Q: What does DFT-PBEsol give for the (001) surface of Pt4Sn (Imma) (22.0 Å film)?
A: The surface energy is 1.84 J m⁻².

Task: estimate the DFT-PBEsol result for the (100) face of WPtAu (P4/nmm, tetragonal) (t_film = 5.5 Å).
Answer: surface energy 2.08 J m⁻²

Task: estimate the DFT-HSE06 result for the (100) surface of MgZn2S2Se (Imm2) (3.9 Å film).
Answer: surface energy 0.36 J m⁻²

Task: estimate the HISS result for the (110) face of MgIr2In (Fm-3m, cubic) (t_film = 11.1 Å) (remark: doubtful: it includes the strain energy of another functional's geometry).
Answer: surface energy 2.01 J m⁻²